First-principles data

We ran r2SCAN on a neutral Pt-site vacancy (4-fold site) in MgLa2Pt3Sn4 (P-4m2, #115) (30 atoms per supercell) and found that its mean outward shift of the defect site's first shell of neighbours is 0.040 Å and its largest shift of a host atom is 0.062 Å.
When AgGe2P3 (Cc, #9) is calculated with r2SCAN, the volume is 20.8 Å³ per atom.
When Ba2AgCu (P21/m, #11) is calculated with PET-OMAD-S (machine-learned potential), the energy of formation is -0.06 eV per atom.
When BaRuO4 (P21/c) is calculated with HSE06, the calculated widest gap near the Fermi level is 2.248 eV, the calculated gap between filled and empty levels is 2.248 eV and the largest spin moment on one atom is 0.942 μB.
We ran LDA on a neutral Pd-site vacancy (site 3 of 5) in NbPd14Ag (P4/mmm, #123) (32-atom simulation cell, with respect to the elemental phases) (remark: doubtful: it includes the strain energy of another functional's geometry) and found that its defect formation energy is 1.96 eV.
We ran N12 on Pt2Cu2Al (R-3m, #166) and found that its density of states within about 0.4 eV of the Fermi level is 0.566 states/eV per atom.
When the (010) facet of MgHgZnTe3 (Cm, #8) (8.9 Å thick film) is calculated with PBEsol+D3, the ionization potential is 5.34 eV.
When Bi2FeAlO6 (R-3, #148) is calculated with MVS (remark: not the ground state), the calculated widest gap near the Fermi level is 1.459 eV and the calculated gap between filled and empty levels is 1.459 eV.
When a neutral Y-on-Pt antisite in YPt2Al3 (P-3m1) (54-atom cell) is calculated with BEEF-vdW, the density of states within about 0.4 eV of the Fermi level is 0.379 states/eV per atom.
We ran r2SCAN on MnSe (P63/mmc, #194) (remark: not the ground state) and found that its density of states within about 0.4 eV of the Fermi level is 0.462 states/eV per atom, its spin polarisation near the Fermi level is 24.57 % and its largest spin moment on one atom is 4.060 μB.
We ran rev-vdW-DF2 on Ti4Al (Imma, #74) and found that its density of states within about 0.2 eV of the Fermi level is 1.259 states/eV per atom.
When the (10-10) facet of YPd2Si (P63/mmc, #194) (7.3 Å thick film) is calculated with PET-OMAD-S (machine-learned potential), the surface energy is 1.74 J/m².
We ran SG4 on Sc4Sb3Te (Cmmm, #65) and found that its calculated band gap is 0.00 eV.
When the (100) facet of La2Pd2Sn (P4/mbm, #127) (7.8 Å thick film) is calculated with TM, the density of states within about 0.2 eV of the Fermi level is 0.622 states/eV per atom.
We ran PET-OMat-S (machine-learned potential) on MnAsSe (P21/c, #14) and found that its bulk modulus is 102 GPa.
We ran PBEsol on an ultrathin sheet of HfCrS2Te2 (P2/m, #10) (2-layer-thick film) and found that its net moment is 0.42 μB per atom.